## Nd2W3O12 (C2/c)
DFT (r2SCAN) results
modulus of rigidity: 35 GPa
modulus of elasticity in tension: 91 GPa

## Y3C (Immm)
r2SCAN+D4 results
modulus of rigidity: 38 GPa
modulus of elasticity in tension: 94 GPa

## BiSc(BO3)2 (R-3)
r2SCAN+rVV10 results
modulus of rigidity: 64 GPa
modulus of elasticity in tension: 169 GPa

## HfZr2N4 (Pnma)
DFT (r2SCAN) results
modulus of rigidity: 131 GPa
modulus of elasticity in tension: 332 GPa

## CaPb31Se32 (Pm-3m)
r2SCAN+rVV10 results
modulus of rigidity: 30 GPa
modulus of elasticity in tension: 77 GPa

## BaCdSn3 (I4mm)
DFT (r2SCAN) results
modulus of rigidity: 13 GPa
modulus of elasticity in tension: 36 GPa

## (NO2)8Ir(AsF6)7F6 (P-1)
r2SCAN+rVV10 results
modulus of rigidity: 12 GPa
modulus of elasticity in tension: 31 GPa

## Y5S2 (C2/c)
DFT (r2SCAN) results
modulus of rigidity: 23 GPa
modulus of elasticity in tension: 60 GPa